Calculated properties

When trigonal Ta₃MoN₂ [No. 156] is calculated with MS1, the formation enthalpy is -0.5 eV per atom.

We ran LAK on trigonal LaYCN₂O₂ [No. 156] and found that its formation enthalpy is -2.4 eV per atom.

We ran HSE06 on tetragonal Sr₂AlTaO₆ [No. 123] (P4/mmm (form 2) before relaxation) and found that its formation enthalpy is -3.2 eV per atom.

We ran PET-OMat-S (machine-learned potential) on orthorhombic Ni₅In₂ [No. 66] and found that its formation enthalpy is -0.1 eV per atom.

We ran r2SCAN-L on tetragonal AgBiSiSe₄ [No. 82] and found that its formation enthalpy is -0.3 eV per atom.

When monoclinic FePtCuNi₂ [No. 6] (Pm site ordering, fraction of unlike pairs = 43%) is calculated with r²SCAN (remark: doubtful: it includes the strain energy of another functional's geometry), the formation enthalpy is 0.0 eV per atom.

When monoclinic Zn₂PbAs₃ [No. 8] is calculated with r²SCAN, the formation enthalpy is -0.1 eV per atom.

We ran r²SCAN on rhombohedral YAuO₃ [No. 167] and found that its formation enthalpy is -1.7 eV per atom.